With RPBE, we obtain for a 2D sheet of Pt3SeS5 (strained +2.25% along both in-plane axes) (remark: doubtful) an ionization energy of 6.08 eV.
Calculations on a 2D sheet of ordered InSe0.5S0.5 (uniaxial strain of +4.8% parallel to the shortest primitive vector) with DFT (PBE) (remark: doubtful) yield an ionization energy of 6.05 eV.
With PBE+D4, we obtain for a 2D sheet of ordered As2S1.5Se1.5 (remark: doubtful) an ionization energy of 5.24 eV.
Calculations on a sheet of GeBi2SeTe3 with PBE0@PBE (remark: doubtful) yield an ionization energy of 6.41 eV.
Calculations on a 2D sheet of ScCl3 with revPBE yield an ionization energy of 8.08 eV.
With HSE06@PBE, we obtain for a 2D sheet of ordered Sb2Se1.5Te1.5 (remark: doubtful) an ionization energy of 5.13 eV.
Calculations on a 2D sheet of InSe (strained -1.5% along both in-plane axes) with PBE+D3(BJ)+SOC yield an ionization energy of 5.98 eV.
With DFT (PBEsol), we obtain for a 2D sheet of CuTe2Cl an ionization energy of 5.07 eV.